Q: What does DFT (PBEsol) give for In2Ni6SbSn3 in Pmm2?
A: The atomic volume is 17 Å³/atom.

Q: What does r2SCAN meta-GGA give for Y6CoSn2 in P31m?
A: The density of states N(E) averaged over approximately EF ± 0.4 eV is 1.142 states/eV per atom.

Task: estimate the HSE06 hybrid DFT result for BiO2S4Sb3 in Cm.
Answer: strong optical absorption onset E_onset at 10 μm⁻¹ 2.417 eV, R(589 nm) 32.88 %, index of refraction n for 589 nm light 3.673, imaginary part of the refractive index at 589 nm 0.232, index of refraction n for 193 nm light 1.554 and imaginary part of the refractive index at 193 nm 2.193

Q: What does HSE06 hybrid DFT give for the (001) surface of LaAlO3 in C2/c (11.3 Å film)?
A: The E_vac − E_VBM is 5.7 eV.